Calculated properties

O₃_ads on nickel (111) was studied in RPBE//rev-vdW-DF2 (remark: the same calculation in rev-vdW-DF2 missed its lab check on binding energies; a stray imaginary mode, so a lower structure may lie near; some starts fell apart, so it may be short-lived), where its harmonic Gibbs free energy of adsorption at 10 Pa and 200 °C equals -0.80 eV, its harmonic Gibbs free energy of adsorption at 10 Pa and 300 °C equals -0.56 eV and its harmonic Gibbs free energy of adsorption at 10 Pa and 400 °C equals -0.32 eV.